| formula | theory | remark | phonon heat capacity C_v(500 K) in the harmonic approximation [J/g·K] | phonon heat capacity C_v(600 K) in the harmonic approximation [J/g·K] |
|---|---|---|---|---|
| amorphous Cu64La23Mg13 | r²SCAN | a learned potential made the glass | 0.324 | 0.326 |